Calculations on Y6GaSn2 (P-62m) with OFR2 yield a density of states within about 0.2 eV of the Fermi level of 1.512 states/eV per atom. Calculations on the (10-11) face of Mg-Sc-Pt compound Mg8ScPt6 (No. 148) (12.3 Å thick film) with rMS-RPBEl yield a density of states within about 0.2 eV of the Fermi level of 0.397 states/eV per atom. Calculations on the (0001) face of Mg-Pd-Au compound MgPd3Au3 (No. 176) (9.3 Å thick film) with HSE06 hybrid DFT yield a density of states within about 0.2 eV of the Fermi level of 0.200 states/eV per atom. With r2SCAN meta-GGA, we obtain for the (10-10) surface of ScNiAl (P-62m) (17.7 Å film) a density of states within about 0.2 eV of the Fermi level of 0.770 states/eV per atom. Calculations on the (10-10) face of Mg-Y-Al compound MgYAl4 (No. 164) (4.8 Å thick film) with HSE06 hybrid DFT (remark: doubtful) yield a density of states within about 0.2 eV of the Fermi level of 0.424 states/eV per atom. Calculations on the (110) surface of Cr2Ta2C3 (C2/m) (8.6 Å film) with HISS yield a density of states within about 0.2 eV of the Fermi level of 0.313 states/eV per atom. Calculations on the (010) surface of HfPdSi2 (Pmc21) (20.9 Å film) with r²SCAN+rVV10+SOC yield a density of states within about 0.2 eV of the Fermi level of 0.528 states/eV per atom. With DFT (PBEsol), we obtain for the (11-20) face of barium nickel germanide BaNiGe2 (No. 166) (8.1 Å thick film) a density of states within about 0.2 eV of the Fermi level of 0.674 states/eV per atom. Calculations on the (110) face of Ni-Ag-Cu compound Ni2AgCu5 (No. 25) (10.4 Å thick film) with r2SCAN meta-GGA yield a density of states within about 0.2 eV of the Fermi level of 0.541 states/eV per atom. With HSE06 hybrid DFT, we obtain for a (0001) film of Pt3Ag2 (about 12 Å thick) a density of states within about 0.2 eV of the Fermi level of 0.292 states/eV per atom. Calculations on the (010) face of scandium cobalt selenide Sc7Co2Se2 (No. 44) (6.9 Å thick film) with r2SCAN meta-GGA yield a density of states within about 0.2 eV of the Fermi level of 1.145 states/eV per atom. With r²SCAN+SOC, we obtain for the (010) face of yttrium hafnium nitride YHf5N6 (No. 12) (4.8 Å thick film) a density of states within about 0.2 eV of the Fermi level of 0.622 states/eV per atom. Calculations on the (10-10) face of Ba-Ag-In compound Ba2Ag3In6 (No. 189) (22.3 Å thick film) with r2SCAN meta-GGA (remark: doubtful) yield a density of states within about 0.2 eV of the Fermi level of 0.395 states/eV per atom. Calculations on the (010) surface of ScPd6Ga2 (C2/m) (9.0 Å film) with rev-vdW-DF2 yield a density of states within about 0.2 eV of the Fermi level of 0.491 states/eV per atom. With r²SCAN+D4, we obtain for the (100) face of Mg-Ag-Cu compound MgAgCu2 (No. 119) (7.7 Å thick film) (remark: doubtful) a density of states within about 0.2 eV of the Fermi level of 0.299 states/eV per atom. Calculations on a (101) film of Nb-Ga compound Nb5Ga3 (about 11 Å thick, with hafnium in place of the outermost niobium) with r2SCAN meta-GGA yield a density of states within about 0.2 eV of the Fermi level of 0.798 states/eV per atom. With DFT (PBEsol), we obtain for the (10-10) surface of Ca2Au6Sb (P-3m1) (5.5 Å film) (remark: doubtful) a density of states within about 0.2 eV of the Fermi level of 0.446 states/eV per atom. With DFT (PBEsol), we obtain for PtCu3 (Pm-3m) (remark: doubtful) a density of states within about 0.2 eV of the Fermi level of 0.499 states/eV per atom. With DFT (PBEsol), we obtain for the (010) face of V-Cu-Ga compound V2CuGa (No. 11) (4.7 Å thick film) a density of states within about 0.2 eV of the Fermi level of 0.766 states/eV per atom. Calculations on the (101) face of cesium cobalt sulfide CsCo2S2 (No. 139) (7.1 Å thick film) with BLYP yield a density of states within about 0.2 eV of the Fermi level of 1.072 states/eV per atom, a spin polarisation near the Fermi level of -18.16 % and a largest spin moment on one atom of 1.727 μB. With r2SCAN meta-GGA, we obtain for the (10-10) face of Eu-Cd-Sn compound EuCdSn (No. 186) (8.5 Å thick film) (remark: doubtful) a density of states within about 0.2 eV of the Fermi level of 1.483 states/eV per atom. Calculations on the (100) face of Hf-Ru-Ir compound Hf4Ru3Ir (No. 139) (6.8 Å thick film) with HISS yield a density of states within about 0.2 eV of the Fermi level of 0.457 states/eV per atom. Calculations on the tantalum molybdenum nitride Ta2MoN3 (No. 189) with r2SCAN meta-GGA yield a density of states within about 0.2 eV of the Fermi level of 0.627 states/eV per atom. With BEEF-vdW, we obtain for the Nb-W-Mo compound Nb3WMo2 (No. 8) a density of states within about 0.2 eV of the Fermi level of 0.609 states/eV per atom.